Computed values

1. triclinic Ta2BiInO8 (space group No. 2): GGA-PBEsol mean clamped-ion dielectric constant 5.851, mean long-wavelength refractive index 2.419
2. orthorhombic chlorine azide (space group No. 36), at 2 GPa: HSE06+D3 (remark: without LO-TO splitting) ω_max(Γ) 2353 cm^-1
3. orthorhombic AlPd2 (space group No. 36): PET-MAD-S 1.6 (machine-learned potential) cell volume per atom 15 Å³/atom
4. trigonal PtSi4C4Sn (space group No. 156): HSE06 hybrid DFT lowest optical phonon frequency at Γ (imaginary shown as negative) 43.74 cm^-1
5. cubic CoRhFeSi (space group No. 216), +2% uniaxial strain along [001], other dimensions held: r2SCAN meta-GGA electronic density of states near the Fermi level (within about 0.2 eV) 0.606 states/eV per atom, mean Fermi velocity ⟨vF⟩ 3.716 10⁵ m/s, spin polarisation of the electronic states near the Fermi level -48.10 %, max. atomic spin moment ms 3.284 μ_B, total energy per atom referenced to zero strain 3.873 meV atom⁻¹, applied uniaxial stress (σ > 0 for tension) 5.102 GPa
6. rhombohedral Ga2B2AsSb3 (space group No. 160): GGA-PBEsol electronic density of states near the Fermi level (within about 0.2 eV) 0.088 states/eV per atom
7. orthorhombic AlHf2Si2 (space group No. 71), -1.6% biaxial strain in the (010) plane: HSE06 hybrid DFT cell volume per atom 16 Å³/atom
8. trigonal dizirconium carbide (space group No. 164): LAK (remark: doubtful: it includes the strain energy of another functional's geometry) ΔHf -0.7 eV atom⁻¹
9. NaGaSbH (space group P3m1): SevenNet-l3i5+D3(BJ) (machine-learned potential) cell volume per atom 21 Å³/atom
10. ZrAuGa2 (space group P4/mmm): DFT-LDA electronic density of states near the Fermi level (within about 0.2 eV) 0.353 states/eV per atom, mean Fermi velocity ⟨vF⟩ 6.467 10⁵ m/s
11. trigonal AsSeCl (space group No. 156), -1.5% biaxial strain in the (0001) plane: DFT-LDA total energy per atom referenced to zero strain 3.675 meV atom⁻¹, avg. in-plane stress (+ = tension) -1.721 GPa
12. orthorhombic InLuOS (space group No. 67): HSE06 hybrid DFT cell volume per atom 19 Å³/atom
13. rhombohedral ordered Ga0.75Al0.25As0.5Sb0.5 (space group No. 160): DFT-LDA (remark: doubtful: it includes the strain energy of another functional's geometry) ΔHf -0.2 eV atom⁻¹
14. ZnAlAsSe (space group R3m), -1.5% biaxial strain in the (0001) plane, other dimensions held: evGW0@PBEsol calculated lowest direct bandgap 2.648 eV
15. rhombohedral ordered Zn0.5Mg0.5Se0.25Te0.75 (space group No. 160), -2% uniaxial strain along [11-20]: HSE06 hybrid DFT (remark: without LO-TO splitting) ω_max(Γ) 293 cm^-1
16. K2Ba2AsP (space group P-4m2): WC calculated bandgap 0.9 eV
17. Cd4Zn2SeS3Te2 (space group C2), -4.5% biaxial strain in the (001) plane: HSE06 hybrid DFT calculated lowest direct bandgap 1.550 eV, total energy per atom referenced to zero strain 21.71 meV atom⁻¹, avg. in-plane stress (+ = tension) -2.978 GPa
18. cubic MoWHfTa (space group No. 216): r2SCAN meta-GGA (remark: without LO-TO splitting) ω_max(Γ) 195 cm^-1
19. MgPbF6 (space group R-3): MACE-MPA-0 (machine-learned potential) cell volume per atom 12 Å³/atom
20. CsCl-type iron monosilicide, +2% biaxial strain in the (001) plane: HSE06 hybrid DFT cell volume per atom 10 Å³/atom
21. tetragonal Ga2GeSe (space group No. 122), at 2 GPa: revM06 calculated bandgap 2.8 eV
22. Mg2Cd2HgTe5 (space group R3m): AM05 ΔHf -0.5 eV atom⁻¹
23. Cu2Sb-type manganese aluminum germanide: SevenNet-0 (machine-learned potential) (remark: without LO-TO splitting) ω_max(Γ) 298 cm^-1
24. tetragonal Bi2CdSrCs2 (space group No. 115), on the lattice of Cs2SrMgBi2: r2SCAN meta-GGA average nearest-neighbor distance 3.529 angstrom, average of the 4 shortest interatomic distances from the Cd site 3.259 angstrom
25. trigonal Al2Pt3PdZr2 (space group No. 156): EAM (force field) (remark: doubtful: it relaxed to a cell whose proportions differ from the given one's by over 8%) lowest optical phonon frequency at Γ (imaginary shown as negative) 43.79 cm^-1
26. In2ZrN2 (space group R-3m): r2SCAN+D3(BJ) directionally averaged hole effective mass (harmonic mean) 0.152 mₑ
27. tetragonal nickel(II) oxide (space group No. 131): HISS calculated bandgap 3.7 eV; vs measured: NiO (rock salt, Fm-3m): band gap 3.7 eV
28. orthorhombic NiY2Ge (space group No. 38): GGA-PBEsol bulk modulus B 84 GPa
29. orthorhombic CdNa2Cl4 (space group No. 65): HSE06 hybrid DFT calculated lowest direct bandgap 5.384 eV
30. trigonal ordered Ga2BiAs0.5Sb0.5 (space group No. 156): HSE06 hybrid DFT (remark: without LO-TO splitting) ω_max(Γ) 244 cm^-1
31. InScGaY2N5 (space group Cm): r2SCAN meta-GGA density ρ 5.141 g/cm3, average nearest-neighbor distance 2.099 angstrom, lattice parameter a 18.43 angstrom, unit-cell parameter b 3.531 angstrom, c lattice constant 4.913 angstrom, lattice angle β of the conventional cell 105.3 °
32. trigonal ordered Mg0.25Zn0.75Se0.75Te0.25 (space group No. 156), -1% biaxial strain in the (11-20) plane: r2SCAN meta-GGA cell volume per atom 25 Å³/atom